When the titanium interstitial (Ti_{i}) in β-Si3N4 (charge 0, spin 1, about Ci symmetry, nucleus: Si with 4 N at 1.73 to 1.74 Å, 3.47 Å from the atom with the most spin, mean of 2 alike, the lower in isotropic coupling's size of 2 such) is calculated with HSE06 hybrid DFT (remark: this charge is never the stable one; the isotropic part lacks core polarization), the principal ²⁹Si hyperfine value (smallest in size) is -1.20 MHz, the principal ²⁹Si hyperfine value (middle in size) is -2.31 MHz and the principal ²⁹Si hyperfine value (largest in size) is -3.32 MHz.
We ran r2SCAN on r2SCAN+rVV10 geometries on the reaction Si-H + H2O → Si-OH + H2 of one molecule with one Si-H bond in a-SiC:H with 42 at.% H (modeled as Si40C44H60) (one typical 1.48 Å bond, first coordination shell of the target Si: 1 × H at 1.48 Å and 3 × C at 1.87, 1.89, 1.90 Å, leaving H 1-fold coordinated by Si) (remark: the same calculation in r2SCAN+rVV10 missed its lab check on reaction energies; the glass is a bond-switching model) and found that its reaction energy (from the free gas and the empty glass, with the by-product removed to the gas, negative if favourable) is -0.64 eV.
When SiMe3(NMe2) adsorbed on α-quartz SiO2(0001) with 9.7 geminal silanols per nm² (molecularly adsorbed at 0.70 per nm²) is calculated with r2SCAN+rVV10 in VASP (remark: this method missed its lab check), the adsorption energy (negative if bound) is -0.82 eV.
When gadolinium on the zirconium site (GdZr) in m-ZrO2 is calculated with r2SCAN meta-GGA, the Bader charge of the Gd atom (defect charge -1) is 2.19 e.
When the gas-phase reaction Al(CH3CH(CH3)O)(C2H5)2 → Al(C2H5)2(CH3) + CH3CHO is calculated with transition-state theory on ωB97M-V//PBE0-D3(BJ) with Lindemann falloff (remark: this method missed its lab check on main-group rates; the saddle lies below the separated products), the log10 of the rate constant in s⁻¹ (300 °C, in 100 Pa of N2) is -1.5.
We ran transition-state theory on optB88-vdW//r2SCAN+rVV10 on the reaction HfCl4 → HfCl3* + Cl* at a full inhibitor layer of 1,3-dimethylimidazol-2-ylidene (bound by IMe → C5H7N2* + ½ H2; 3.4 per nm²), less one molecule per cell, on bare W(110) (1.48 nm² cell, gas at 10 Pa) (remark: not checked against measurements; with estimated vibrations) and found that its log10 of the reverse rate constant in s⁻¹ (250 °C) is 12.0 and its log10 of the reaction probability per collision (250 °C) is 0.0.
We ran DFT-LDA on polar Pca2₁ HfO2 with cation-site Ta and anion-site N fractions of 3.12% and 1.56% respectively (fully relaxed Hf31TaO63N supercell, one special quasi-random structure) (remark: not checked against measurements) and found that its Hill bulk modulus is 240 GPa and its Hill shear modulus is 121 GPa.
When the gas-phase reaction Zr(NMe2)2(OiPr)2 → Zr(NMe2)(OiPr)2 + NMe2 is calculated with a collision-limit estimate on r2SCAN-D4//PBE0-D3(BJ) (remark: not checked against measurements), the log10 of an upper bound on the high-pressure rate constant in s⁻¹ (200 °C) is -16.9, the log10 of an upper bound on the high-pressure rate constant in s⁻¹ (300 °C) is -10.5 and the log10 of an upper bound on the high-pressure rate constant in s⁻¹ (400 °C) is -6.0.
When the complexation reaction [WO3F(OH)]²⁻ + HF = [WO2F2(OH)2]²⁻ in water is calculated with ωB97M-V/SMD//B3LYP-D4 with no outer waters (remark: not checked against measurements, and ωB97M-V/SMD's mean absolute error on binding constants is 8.1 log units), the log10 of the equilibrium constant at 25 °C is 8.8 and the standard Gibbs energy of reaction at 25 °C is -50.5 kJ/mol.
We ran B3LYP-D4/C-PCM on the third transition state in the aqueous cleavage of the Si-Si bond of SiH2(OH)-Si(GeH3)3 (a cluster model of SiGe) by HF2⁻ (3 further explicit waters, etchant at 1 mol/L, associative path; at this point: H transfer) and found that its Si-Si distance (bond to the leaving group) is 4.347 Å and its magnitude of the imaginary frequency is 815 cm-1.
When perovskite BaTiO3 with 4 Ca for Ba in 8 formula units (one quasi-random cell, stress-free, space group Pmm2) is calculated with r2SCAN+rVV10 (remark: not checked against measurements), the effective coordination number of Ca is 8.7, the largest displacement of Ca from its ideal site is 0.60 Å, the mean bond length of Ti is 1.928 Å, the shortest bond of Ti is 1.789 Å, the effective coordination number of Ti is 5.2 and the largest displacement of Ti from its ideal site is 0.30 Å.
We ran r2SCAN meta-GGA on an In atom (neighbours O at 2.16, 2.18, 2.32, 2.33 and 2.38 Å; H at 1.75 Å; nearest metal In at 3.20 Å; 1.75 Å from the defect) at interstitial H (charge -1; as H on metal; nearest metals In at 1.7 Å, In at 2.1 Å, In at 3.1 Å, Ga at 3.2 Å and Ga at 3.4 Å) in a-InGaZnO (In:Ga:Zn = 4:1:1) (remark: not checked against measurements; a learned potential made the glass; usually not the lowest form at this charge; without the cell's charged background, about 0.2 eV higher per unit of positive charge; with the core hole its sign may differ) and found that its initial-state In 1s binding-energy shift (relative to its element's mean in the defect-free film) is 0.27 eV and its initial-state In 1s binding-energy shift (relative to the same atom without the defect) is -0.30 eV.